compound & symmetry & case & method & remark & total magnetic moment per atom [μB per atom] \\
\hline
MnFeB2 & Amm2 & (010) surface, 7.2 Å film & HISS & - & 1.42 \\
Fe3AuN & Pm-3m & - & DFT-PBEsol & - & 1.43 \\
MnSbSe2Br & Pnma & (001) surface, 12.7 Å film & hybrid DFT (HSE06) & not the ground state & 1.00 \\
Pt-Ni-Au compound Pt₃Ni₂Au & P4/mmm & - & DFT-PBEsol & - & 0.35 \\
GeTiSe3 & R-3 & - & r2SCAN+rVV10 & - & 0.06 \\
Rh-Ni compound Rh₃Ni₄ & I4/mmm & - & DFT (LDA) & - & 0.32 \\
Fe6MnCo2 & R-3 & - & DFT (LDA) & - & 2.03 \\
Sr2FeO3 & Immm & (001) surface, 12.4 Å film & hybrid DFT (HSE06) & - & 0.67 \\
V₄Se₇S & P3m1 & - & HSE06+D3(BJ) & - & 0.39 \\
bismuth manganese selenide (BiMnSe₃) & P2₁/m & (010) face, 5.5 Å film & DFT-PBEsol & - & 0.65 \\
Rh2NiAl & Fm-3m & (110) surface, 4.2 Å film & HISS & - & 0.56 \\
Ru-Ir-Co compound RuIr₂Co & - & (100)-oriented film, about 8 Å thick ({110} on the underlying tetragonal axes) & DFT (LDA) & - & 0.13 \\
Fe2Co2Pd & I4/mmm & - & optB88-vdW & - & 1.77 \\
Pd-Ni-Au compound Pd₂NiAu & R3̄m & (112̄0) face, 8.3 Å film & AM05 & - & 0.34 \\
niobium vanadium telluride (NbV₃Te₈) & R3̄m & ultrathin sheet, 2 layers & HSE06+D3(BJ) & - & 0.50 \\
Hf-Ir-Co-In compound HfIrCoIn & Imm2 & - & DFT (r2SCAN) & - & 0.26 \\